Simulation summary

compound	space group	method	result
AuBiO₂	#12	HSE06 hybrid DFT	D_calc 9.831 g/cm3; average nearest-neighbor distance 2.041 Å; a 12.16 Å; unit-cell edge length b 3.602 Å; c-axis length 6.850 Å; angle between the a and c axes of the conventional cell 99.54 degrees
La₃YS₆	#156	HSE06 hybrid DFT	D_calc 4.483 g/cm3; average nearest-neighbor distance 2.830 Å; a 4.575 Å; c-axis length 14.27 Å; mean distance between the S site and its first-shell neighbors 3.061 Å
Hf₂Ta₃VC₆	#164	r2SCAN meta-GGA	D_calc 12.66 g/cm3; average nearest-neighbor distance 2.221 Å; a 3.171 Å; c-axis length 15.40 Å; average of the 6 shortest interatomic distances from the V site 2.166 Å
FeZnAl	Fmm2	GGA-PBEsol	D_calc 6.628 g/cm3; average nearest-neighbor distance 2.446 Å; mean nearest-neighbour (NN) distance of zinc for a coordination number of 14 2.710 Å